{"formula": "cleavage of the scandium-nitrogen (Sc-N) bond of the ScN model cluster ScCl₂(H₂O)-NHSc(OH)₂(H₂O) by H₂O₂ in water, the O-O bond of H₂O₂ remaining whole", "case": "3 additional explicit water molecules, 1 M etchant, pathway in which the metal first binds the incoming group", "xc": "PBE0-D3(BJ)/SMD//B3LYP-D4", "remark": "this method missed its lab check; includes the metal's uptake of water; the metal may hold too few waters; forms with a further bridge, which can be much lower, were left out", "Gibbs energy change ΔG for forming the prereaction complex from the separated reactants at 25 °C [kJ mol⁻¹]": -71.7, "Gibbs free energy of the first transition state (Sc-O bond formation) relative to the separated reactants at 25 °C [kJ mol⁻¹]": -51.9, "Gibbs free energy of the first intermediate (bond intact, new non-water ligand on the metal) relative to the separated reactants at 25 °C [kJ mol⁻¹]": -78.0, "Gibbs free energy change at 25 °C from the separated reactants to the second intermediate, with the bond intact and a new non-water ligand on the metal center [kJ mol⁻¹]": -82.9, "ΔG of the product complex vs. separated reactants (25 °C) [kJ mol⁻¹]": -155.7}
{"formula": "attack of water on silicon (modeled by the Si(SiH₃)₂F-H cluster), aided by H₃PO₄(aq), with rupture of the Si–H bond", "case": "3 added explicit waters, c(etchant) = 1 mol/L, along the associative path", "xc": "ωB97M-V/SMD//B3LYP-D4", "remark": "this method missed its lab check", "Gibbs energy change ΔG for forming the prereaction complex from the separated reactants at 25 °C [kJ mol⁻¹]": 10.4, "Gibbs free energy of the first transition state (Si-O bond formation) relative to the separated reactants at 25 °C [kJ mol⁻¹]": 86.5, "relative free energy ΔG of the adduct IM1 at 25 °C (separated reactants taken as zero) [kJ mol⁻¹]": 63.1, "G(INT2, adduct) − G(separated reactants) at 25 °C [kJ mol⁻¹]": 65.3, "ΔG_TS3 relative to the separated reactants, Si-H cleavage coupled to H transfer, 25 °C [kJ mol⁻¹]": 86.6, "ΔG of the product complex vs. separated reactants (25 °C) [kJ mol⁻¹]": -45.8}
{"formula": "aqueous cleavage of the In-O bond of In(OH)2(H2O)-OGa(OH)2(H2O) (a cluster model of an oxide of In, Ga, Zn or Sn, such as IGZO or ITO) by F⁻", "case": "3 additional explicit water molecules, 1 M etchant, pathway in which the metal first binds the incoming group", "xc": "LC-ωPBE-D3(BJ)/SMD//B3LYP-D4", "remark": "this method missed its lab check; includes the metal's uptake of water; the metal may hold too few waters; forms with a further bridge, which can be much lower, were left out", "Gibbs energy change ΔG for forming the prereaction complex from the separated reactants at 25 °C [kJ mol⁻¹]": -23.1, "Gibbs free energy of the first transition state (In-F bond formation) relative to the separated reactants at 25 °C [kJ mol⁻¹]": 0.8, "ΔG of the product complex vs. separated reactants (25 °C) [kJ mol⁻¹]": -19.6}
{"formula": "In–O bond scission in In(OH)₂(H₂O)-OIn(OH)₂(H₂O), a molecular model of In₂O₃, via acidic hydrolysis with H₃O⁺ in water", "case": "explicit solvation by 3 extra waters, 1 molar etchant, hydrolytic mechanism", "xc": "ωB97M-V/C-PCM//B3LYP-D4", "remark": "this method missed its lab check; includes the metal's uptake of water; the metal may hold too few waters; forms with a further bridge, which can be much lower, were left out", "Gibbs energy change ΔG for forming the prereaction complex from the separated reactants at 25 °C [kJ mol⁻¹]": -118.6, "free energy change from the separate reactants to the In-O bond-breaking transition state at 25 °C [kJ mol⁻¹]": -77.9, "ΔG of the product complex vs. separated reactants (25 °C) [kJ mol⁻¹]": -91.9}
{"formula": "the aqueous cleavage of the Si-N bond of SiF3-N(SiH3)2 (a cluster model of silicon nitride) by F⁻", "case": "no further explicit waters, etchant at 1 mol/L, associative path", "xc": "DLPNO-CCSD(T)/CBS//B3LYP-D4 plus ωB97M-V/SMD solvation", "remark": "this method missed its lab check; with so few waters the separated reactants lie too high, so the etchant seems too reactive", "Gibbs energy change ΔG for forming the prereaction complex from the separated reactants at 25 °C [kJ mol⁻¹]": 19.7, "Gibbs free energy of the first transition state (Si-F bond formation) relative to the separated reactants at 25 °C [kJ mol⁻¹]": 24.0, "free energy of the adduct intermediate relative to the isolated reactants at 25 °C [kJ mol⁻¹]": -116.0, "ΔG of the product complex vs. separated reactants (25 °C) [kJ mol⁻¹]": 40.0}
{"formula": "oxidation of the Si–H bond in the SiGe cluster model SiH₂(GeH₃)–H by ClO⁻ in water", "case": "reactants plus 3 explicit H2O, etchant conc. 1 M, multistep oxidative route", "xc": "ωB97M-V/C-PCM//B3LYP-D4", "remark": "this method missed its lab check", "Gibbs energy change ΔG for forming the prereaction complex from the separated reactants at 25 °C [kJ mol⁻¹]": 40.0, "Gibbs free energy of the first transition state (Si-O bond formation) relative to the separated reactants at 25 °C [kJ mol⁻¹]": 38.7, "free energy of the adduct intermediate relative to the isolated reactants at 25 °C [kJ mol⁻¹]": 37.9, "ΔG‡_TS2 vs. infinitely separated reactants, H-O formation with Si-H and O-Cl scission, 25 °C [kJ mol⁻¹]": 88.7, "ΔG of the product complex vs. separated reactants (25 °C) [kJ mol⁻¹]": -376.8}
{"formula": "breaking of the boron–oxygen bond of B(OH)F–OSi(OH)₃, a molecular model of borosilicate glass, by HF together with the H₃O⁺ ion in water", "case": "3 additional explicit water molecules, 1 M preassociated etchant, associative pathway", "xc": "LC-ωPBE-D3(BJ)/SMD//B3LYP-D4", "remark": "this method missed its lab check", "Gibbs energy change ΔG for forming the prereaction complex from the separated reactants at 25 °C [kJ mol⁻¹]": 20.5}
{"formula": "Si(OH)₃–OSi(OH)₂F + H2O (aqueous Si–O cleavage assisted by H₃PO₄, SiO₂ cluster model)", "case": "3 added explicit waters, c(etchant) = 1 mol/L, along the associative path", "xc": "r²SCAN-D4/SMD//B3LYP-D4", "remark": "this method missed its lab check", "Gibbs energy change ΔG for forming the prereaction complex from the separated reactants at 25 °C [kJ mol⁻¹]": -6.6, "Gibbs free energy of the first transition state (Si-O bond formation) relative to the separated reactants at 25 °C [kJ mol⁻¹]": 53.2, "free energy of the adduct intermediate relative to the isolated reactants at 25 °C [kJ mol⁻¹]": 47.7, "ΔG(separated reactants → TS2) for Si–O bond cleavage with 2 transfers of H at 25 °C [kJ mol⁻¹]": 53.1, "ΔG of the product complex vs. separated reactants (25 °C) [kJ mol⁻¹]": 11.2}
{"formula": "aqueous cleavage of the Si-O bond of Si-OH at a corner of the cage Si4O6, whose other corners bear H (a cluster model of SiO2) by OH⁻", "case": "3 added explicit waters, c(etchant) = 1 mol/L, along the associative path", "xc": "LC-ωPBE-D3(BJ)/SMD//B3LYP-D4", "remark": "this method missed its lab check", "Gibbs energy change ΔG for forming the prereaction complex from the separated reactants at 25 °C [kJ mol⁻¹]": -29.9, "Gibbs free energy of the first transition state (Si-O bond formation and 2 H transfers) relative to the separated reactants at 25 °C [kJ mol⁻¹]": 32.7, "relative free energy ΔG of the adduct IM1 at 25 °C (separated reactants taken as zero) [kJ mol⁻¹]": -23.0, "Gibbs free energy of TS2 (Si–O bond formation and 2 H transfers) relative to the separated reactants at 25 °C [kJ mol⁻¹]": 23.4, "G(INT2, adduct) − G(separated reactants) at 25 °C [kJ mol⁻¹]": -2.7, "ΔG(TS3, Si–O cleavage) vs. separated reactants at 25 °C [kJ mol⁻¹]": -0.9}
{"formula": "cleavage of the Ge-H bond of Ge(GeH₃)₃-H (a cluster model of germanium) by OH⁻ with N(CH₃)₄⁺ in aqueous solution", "case": "with 3 extra waters treated explicitly, 1 mol L⁻¹ preassembled etchant, direct pathway involving no adduct", "xc": "PBE0-D3(BJ)/SMD//B3LYP-D4", "remark": "this method missed its lab check", "Gibbs energy change ΔG for forming the prereaction complex from the separated reactants at 25 °C [kJ mol⁻¹]": 21.0, "ΔG(separated reactants → intermediate) at 25 °C, with the bond cleaved and a new substituent on the central atom [kJ mol⁻¹]": 108.7, "Gibbs free energy of the second transition state (H transfer) relative to the separated reactants at 25 °C [kJ mol⁻¹]": 107.4, "ΔG of the product complex vs. separated reactants (25 °C) [kJ mol⁻¹]": 17.6}
{"formula": "Si-O bond-breaking reaction in wet etching of As-doped oxide (modeled as a Si(OH)₃-OAs(OH)₂ cluster) by aqueous H₂F₃⁻", "case": "3 added explicit waters, c(etchant) = 1 mol/L, along the associative path", "xc": "PBE0-D3(BJ)/SMD//B3LYP-D4", "remark": "this method missed its lab check", "Gibbs energy change ΔG for forming the prereaction complex from the separated reactants at 25 °C [kJ mol⁻¹]": -2.3, "first transition-state free energy with respect to infinitely separated reactants (silicon–fluorine bond formation and hydrogen transfer, 25 °C) [kJ mol⁻¹]": 51.9, "relative free energy ΔG of the adduct IM1 at 25 °C (separated reactants taken as zero) [kJ mol⁻¹]": 31.3, "Gibbs free energy of the second transition state (H transfer) relative to the separated reactants at 25 °C [kJ mol⁻¹]": 35.7, "G(INT2, adduct) − G(separated reactants) at 25 °C [kJ mol⁻¹]": 25.6, "ΔG of the product complex vs. separated reactants (25 °C) [kJ mol⁻¹]": -7.7}
{"formula": "aqueous cleavage of the Si-O bond of Si(CH=CH2)(CH3)2-OSiH3 (a cluster model of a silylated oxide or low-k film) by water (helped by H3PO4)", "case": "3 added explicit waters, c(etchant) = 1 mol/L, along the associative path", "xc": "ωB97M-V/C-PCM//B3LYP-D4", "remark": "this method missed its lab check", "Gibbs energy change ΔG for forming the prereaction complex from the separated reactants at 25 °C [kJ mol⁻¹]": 27.7, "Gibbs free energy of the first transition state (Si-O bond formation and 2 H transfers) relative to the separated reactants at 25 °C [kJ mol⁻¹]": 117.4, "free energy of the adduct intermediate relative to the isolated reactants at 25 °C [kJ mol⁻¹]": 115.2, "ΔG of the product complex vs. separated reactants (25 °C) [kJ mol⁻¹]": 40.6}
{"formula": "solution-phase oxidation of the Si-Si linkage of SiF₃-Si(SiH₃)(GeH₃)₂ (a molecular cluster representing SiGe) by HO₂⁻ in water", "case": "reactants plus 3 explicit H2O, etchant conc. 1 M, multistep oxidative route", "xc": "LC-ωPBE-D3(BJ)/SMD//B3LYP-D4", "remark": "this method missed its lab check", "Gibbs energy change ΔG for forming the prereaction complex from the separated reactants at 25 °C [kJ mol⁻¹]": 20.6, "free energy of the adduct intermediate relative to the isolated reactants at 25 °C [kJ mol⁻¹]": -52.1, "free energy of the second transition state (Si–O bond forming, Si–Si and O–O bonds breaking, hydrogen transfer) with respect to the isolated reactants at 25 °C [kJ mol⁻¹]": 6.4, "ΔG of the product complex vs. separated reactants (25 °C) [kJ mol⁻¹]": -566.6}
{"formula": "aqueous hydrolysis by water of the Zr-O bond in the zirconium silicate cluster model ZrF₃-OSi(OH)₃", "case": "neat H₂O, hydrolytic route, 3 added explicit H₂O", "xc": "r²SCAN-D4/SMD//B3LYP-D4", "remark": "this method missed its lab check; includes the metal's uptake of water; the metal may hold too few waters; forms with a further bridge, which can be much lower, were left out", "Gibbs energy change ΔG for forming the prereaction complex from the separated reactants at 25 °C [kJ mol⁻¹]": -77.7, "free energy change from the separate reactants to the Zr-O bond-breaking transition state at 25 °C [kJ mol⁻¹]": -26.8, "ΔG of the product complex vs. separated reactants (25 °C) [kJ mol⁻¹]": -52.6}
{"formula": "Ge-Ge bond-breaking step in germanium etching by aqueous F⁻ (cluster model Ge(GeH₃)(OH)₂-GeH₃)", "case": "2 added explicit waters, c(etchant) = 1 mol/L, along the associative path", "xc": "PBE0-D3(BJ)/SMD//B3LYP-D4", "remark": "this method missed its lab check", "Gibbs energy change ΔG for forming the prereaction complex from the separated reactants at 25 °C [kJ mol⁻¹]": 10.2, "Gibbs free energy of the first transition state (Ge-F bond formation) relative to the separated reactants at 25 °C [kJ mol⁻¹]": 38.8, "relative free energy ΔG of the adduct IM1 at 25 °C (separated reactants taken as zero) [kJ mol⁻¹]": 37.4, "Gibbs free energy of TS2 (Ge–Ge bond cleavage) relative to the separated reactants at 25 °C [kJ mol⁻¹]": 92.8, "Gibbs free energy of the second intermediate (bond cleaved, new group on the central atom) relative to the separated reactants at 25 °C [kJ mol⁻¹]": 83.0, "Gibbs free energy change at 25 °C from the isolated reactants to the third transition state (transfer of hydrogen) [kJ mol⁻¹]": 103.0}
{"formula": "B-O bond-breaking reaction in wet etching of borosilicate glass (modeled as a B(OH)₂-OSi(OH)₃ cluster) by aqueous HF", "case": "1 extra explicit H2O, 1 M etchant, associative mechanism", "xc": "LC-ωPBE-D3(BJ)/SMD//B3LYP-D4", "remark": "this method missed its lab check", "Gibbs energy change ΔG for forming the prereaction complex from the separated reactants at 25 °C [kJ mol⁻¹]": 19.5, "first transition-state free energy with respect to infinitely separated reactants (boron–fluorine bond formation and hydrogen transfer, 25 °C) [kJ mol⁻¹]": 56.9, "relative free energy ΔG of the adduct IM1 at 25 °C (separated reactants taken as zero) [kJ mol⁻¹]": 54.9, "Gibbs free energy of the second transition state (H transfer) relative to the separated reactants at 25 °C [kJ mol⁻¹]": 69.2, "G(INT2, adduct) − G(separated reactants) at 25 °C [kJ mol⁻¹]": 17.6, "G(TS3, 2 H transfers) − ΣG(isolated reactants) at 25 °C [kJ mol⁻¹]": 52.7}
{"formula": "HF attack, with H₃O⁺, on the Si-Si bond of SiF₂-Si in water, at an edge site of a ten-atom Si cluster capped with H that models a Si(100) surface", "case": "3 additional explicit water molecules, 1 M preassociated etchant, associative pathway", "xc": "PBE0-D3(BJ)/SMD//B3LYP-D4", "remark": "this method missed its lab check", "Gibbs energy change ΔG for forming the prereaction complex from the separated reactants at 25 °C [kJ mol⁻¹]": 33.8, "first transition-state free energy with respect to infinitely separated reactants (silicon–fluorine bond formation and hydrogen transfer, 25 °C) [kJ mol⁻¹]": 58.5, "relative free energy ΔG of the adduct IM1 at 25 °C (separated reactants taken as zero) [kJ mol⁻¹]": 56.2, "Gibbs free energy of the second intermediate (bond cleaved, new group on the central atom) relative to the separated reactants at 25 °C [kJ mol⁻¹]": 100.8, "G(TS3, 2 H transfers) − ΣG(isolated reactants) at 25 °C [kJ mol⁻¹]": 101.8, "ΔG of the product complex vs. separated reactants (25 °C) [kJ mol⁻¹]": -55.1}
{"formula": "borosilicate glass B-O scission by H₂PO₄⁻ (aqueous, cluster model B(OH)F-OSi(OH)₃)", "case": "3 added explicit waters, c(etchant) = 1 mol/L, along the associative path", "xc": "ωB97M-V/SMD//B3LYP-D4", "remark": "this method missed its lab check", "Gibbs energy change ΔG for forming the prereaction complex from the separated reactants at 25 °C [kJ mol⁻¹]": 2.0, "free energy of the adduct intermediate relative to the isolated reactants at 25 °C [kJ mol⁻¹]": -23.8, "Gibbs energy of the B–O cleavage/H-transfer transition state TS2 at 25 °C relative to the reactants at infinite separation [kJ mol⁻¹]": 16.8, "ΔG of the product complex vs. separated reactants (25 °C) [kJ mol⁻¹]": -9.0}
{"formula": "breaking of the silicon-silicon bond in Si(SiH₃)(OH)₂-SiH₃ (a molecular model of silicon) by the HF₂⁻ ion in water", "case": "1 extra explicit H2O, 1 M etchant, associative mechanism", "xc": "ωB97M-V/C-PCM//B3LYP-D4", "remark": "this method missed its lab check; with so few waters the separated reactants lie too high, so the etchant seems too reactive", "Gibbs energy change ΔG for forming the prereaction complex from the separated reactants at 25 °C [kJ mol⁻¹]": 5.1, "relative free energy ΔG of the adduct IM1 at 25 °C (separated reactants taken as zero) [kJ mol⁻¹]": 22.4, "Gibbs free energy of TS2 (Si–Si bond cleavage) relative to the separated reactants at 25 °C [kJ mol⁻¹]": 47.8, "Gibbs free energy of the second intermediate (bond cleaved, new group on the central atom) relative to the separated reactants at 25 °C [kJ mol⁻¹]": 29.5, "G(TS3, 2 H transfers) − ΣG(isolated reactants) at 25 °C [kJ mol⁻¹]": 29.2, "ΔG of the product complex vs. separated reactants (25 °C) [kJ mol⁻¹]": -108.1}
{"formula": "aqueous Si–Si bond cleavage in SiHF₂-SiH₃ (a cluster model of silicon) by H2O with the assistance of NH₃", "case": "3 added explicit waters, c(etchant) = 1 mol/L, along the associative path", "xc": "ωB97M-V/C-PCM//B3LYP-D4", "remark": "this method missed its lab check", "Gibbs energy change ΔG for forming the prereaction complex from the separated reactants at 25 °C [kJ mol⁻¹]": 27.2, "Gibbs free energy of the first transition state (Si-O bond formation and 2 H transfers) relative to the separated reactants at 25 °C [kJ mol⁻¹]": 30.4, "relative free energy ΔG of the adduct IM1 at 25 °C (separated reactants taken as zero) [kJ mol⁻¹]": -16.8, "Gibbs free energy of TS2 (Si–Si bond cleavage) relative to the separated reactants at 25 °C [kJ mol⁻¹]": 34.5, "Gibbs free energy of the second intermediate (bond cleaved, new group on the central atom) relative to the separated reactants at 25 °C [kJ mol⁻¹]": 21.4, "G(TS3, 2 H transfers) − ΣG(isolated reactants) at 25 °C [kJ mol⁻¹]": 25.4}
{"formula": "GeF₃-NH₂ + HCl reaction in water (Ge–N cleavage, cluster model of an oxidized Ge nitride surface)", "case": "3 additional explicit water molecules, 1 M preassociated etchant, associative pathway", "xc": "LC-ωPBE-D3(BJ)/SMD//B3LYP-D4", "remark": "this method missed its lab check", "Gibbs energy change ΔG for forming the prereaction complex from the separated reactants at 25 °C [kJ mol⁻¹]": 28.4, "relative free energy ΔG of the adduct IM1 at 25 °C (separated reactants taken as zero) [kJ mol⁻¹]": -18.5, "G(INT2, adduct) − G(separated reactants) at 25 °C [kJ mol⁻¹]": -47.5, "G(TS3, Ge-O forming) − G(separated reactants) at 25 °C [kJ mol⁻¹]": -41.4, "Gibbs energy of the third reaction intermediate (adduct) minus the summed Gibbs energies of the individual reactants at 25 °C [kJ mol⁻¹]": -87.9, "Gibbs energy of the fourth transition state relative to the separated reactants, Ge-N breaks and 3 H transfers, 25 °C [kJ mol⁻¹]": -0.2}
{"formula": "Zr(OH)₃-NHZr(OH)₃ + HF/H₃O⁺ reaction (aq, Zr–N cleavage, cluster model of oxidized Zr nitride surface)", "case": "1 M pre-complexed etchant, +3 explicit H2O, new metal-ligand bond forms first", "xc": "ωB97M-V/C-PCM//B3LYP-D4", "remark": "this method missed its lab check; includes the metal's uptake of water; the metal may hold too few waters; forms with a further bridge, which can be much lower, were left out", "Gibbs energy change ΔG for forming the prereaction complex from the separated reactants at 25 °C [kJ mol⁻¹]": -262.7, "relative free energy of the pre-cleavage intermediate carrying a new non-aqua ligand on the metal (25 °C, sum of isolated reactants set to zero) [kJ mol⁻¹]": -312.8, "ΔG(separated reactants → TS2) for Zr–N bond cleavage with 2 transfers of H at 25 °C [kJ mol⁻¹]": -255.5, "ΔG of the product complex vs. separated reactants (25 °C) [kJ mol⁻¹]": -398.1}
{"formula": "Si–N bond-breaking reaction between H₂F₃⁻ and a cluster mimicking silicon nitride (Si(NH₂)(OH)₂-NH₂) under aqueous conditions", "case": "3 added explicit waters, c(etchant) = 1 mol/L, along the associative path", "xc": "DLPNO-CCSD(T)/CBS//B3LYP-D4 plus ωB97M-V/SMD solvation", "remark": "this method missed its lab check", "Gibbs energy change ΔG for forming the prereaction complex from the separated reactants at 25 °C [kJ mol⁻¹]": -12.2, "first transition-state free energy with respect to infinitely separated reactants (silicon–fluorine bond formation and hydrogen transfer, 25 °C) [kJ mol⁻¹]": 24.4, "relative free energy ΔG of the adduct IM1 at 25 °C (separated reactants taken as zero) [kJ mol⁻¹]": -44.3, "G(INT2, adduct) − G(separated reactants) at 25 °C [kJ mol⁻¹]": -43.9, "Gibbs energy of the Si–N cleavage/H-transfer transition state TS2 at 25 °C relative to the reactants at infinite separation [kJ mol⁻¹]": -28.2, "ΔG of the product complex vs. separated reactants (25 °C) [kJ mol⁻¹]": -68.7}
{"formula": "wet-etch step in which H₃PO₄ in water breaks the Ge-O bond of Ge(OH)₃-OSiH₃ (cluster model of the oxide formed on SiGe)", "case": "1 M etchant, no further explicit water, associative path", "xc": "ωB97M-V/C-PCM//B3LYP-D4", "remark": "this method missed its lab check", "Gibbs energy change ΔG for forming the prereaction complex from the separated reactants at 25 °C [kJ mol⁻¹]": 25.6, "first transition-state free energy with respect to infinitely separated reactants (germanium–oxygen bond formation and hydrogen transfer, 25 °C) [kJ mol⁻¹]": 33.0, "free energy of the adduct intermediate relative to the isolated reactants at 25 °C [kJ mol⁻¹]": 29.2, "ΔG(isolated reactants → transition state 2) for cleavage of the Ge–O bond at 25 °C [kJ mol⁻¹]": 36.7, "ΔG of the product complex vs. separated reactants (25 °C) [kJ mol⁻¹]": 29.8}